Eliashberg theory (on r²SCAN's linear response, with PBEsol's spin-orbit correction) run on Ta3W4 (I4/mmm) finished: Sommerfeld coefficient γ in r2SCAN, with any correction for spin-orbit coupling = 11.74 mJ/(mol K²), superconducting temperature by anisotropic Eliashberg theory in r2SCAN, with any correction for spin-orbit coupling = 0.0 K, electron-phonon coupling λ = 0.281, superconducting temperature by isotropic Eliashberg theory in r2SCAN, with any correction for spin-orbit coupling = 0.0 K, product of λ and the phonons' mean square energy in r2SCAN, with any correction for spin-orbit coupling = 98 meV², logarithmic mean energy of the phonons that couple = 16.8 meV